Simulation summary

Q: What does r2SCAN give for Am2Ru2O7 in Fd-3m?
A: The E_f is -2.17 eV/atom.

Q: What does r2SCAN give for VGa2Al8 in C2/m?
A: The E_f is -0.05 eV/atom.

Task: estimate the r2SCAN result for Mg8Au2In3 in Cmmm.
Answer: E_f -0.27 eV/atom

Task: estimate the r2SCAN result for CuAuTe2Se2 in P2/c.
Answer: E_f -0.09 eV/atom

Task: estimate the r2SCAN result for BaPbO3 in Imma.
Answer: E_f -1.92 eV/atom

Q: What does r²SCAN+rVV10 give for CsHg3Cl7 in C2/m?
A: The E_f is -1.13 eV/atom.

Task: estimate the r2SCAN result for ScRhGe in P-62m.
Answer: E_f -1.06 eV/atom

Task: estimate the r²SCAN+U result for CaFeP4O12 in C2/c.
Answer: E_f -2.56 eV/atom

Q: What does r2SCAN give for Nb2Rh9Pd in P4/mmm?
A: The E_f is -0.36 eV/atom.

Q: What does r2SCAN give for NiCu in C2/m?
A: The E_f is 0.07 eV/atom.

Task: estimate the r2SCAN result for Dion–Jacobson layered perovskite RbBiNb2O7.
Answer: E_f -2.50 eV/atom

Task: estimate the r²SCAN+rVV10 result for Cs3Sn2I4Br3 in Imm2.
Answer: E_f -1.30 eV/atom